Calculated properties

WScMg$_{2}$S$_{5}$O [P1, No. 1]
functional: DFT (PBEsol)
heat of formation: -1.3 eV per atom